Simulation summary

r²SCAN+rVV10 gives LaPS (space group No. 62) a computed band gap of 0.49 eV.
r²SCAN+rVV10 predicts that the (11-20) surface plane of Zn5Se4S (space group No. 160) has an ionization potential of 6.01 eV.
r2SCAN meta-GGA gives Li4Ge5O12 (space group P-1) a magnetic moment of 0.00 μB/atom.
r²SCAN+U+rVV10 predicts that PtLa4O8 (space group No. 12) has a bulk modulus of 128 GPa.